Sr6MgW4O18 in P1, No. 1 | HSE06 hybrid DFT | theoretical E_g^dir: 1.86 eV